Q: What does HSE06 give for Ag2GaAlS4 (I-4) (remark: doubtful: it includes the strain energy of another functional's geometry)?
A: The E_f is -0.76 eV per atom.

Q: What does r²SCAN+SOC give for Ta4ZrNbW2Co4 (Amm2)?
A: The DOS near EF (about ±0.4 eV) is 0.874 states/eV per atom.

Q: What does PBEsol give for Sc3TiN4 (Cmmm)?
A: The DOS near EF (about ±0.2 eV) is 0.175 states/eV per atom, the modulus of rigidity (Hill average) is 182.2 GPa, the Young's modulus (Voigt–Reuss–Hill average) is 434.3 GPa, the νH is 0.192, the longitudinal sound speed in the polycrystalline material is 10.09 km s⁻¹ and the polycrystalline shear wave velocity is 6.231 km s⁻¹.

Q: What does PBEsol give for CaCo2Si2 (I4/mmm)?
A: The volume is 14.5 Å³/atom.